- Ru (0001), bare, RuO4 adsorbed on a full inhibitor layer of trichloro(propyl)silane (bound by Si(nPr)Cl3 → SiC3H7Cl* + 2 Cl*; 1.3 per nm²), 1.57 nm² surface unit cell: r2SCAN+rVV10 d(O_ads–Ru_surf), shortest 1.91 Å, closest-contact distance r_min from adsorbate Ru to surface Ru 2.58 Å, elevation of the precursor's Ru above the highest non-hydrogen atom of the undisturbed layer -3.3 Å, net charge of the adsorbed molecule by Bader charge analysis -1.67 e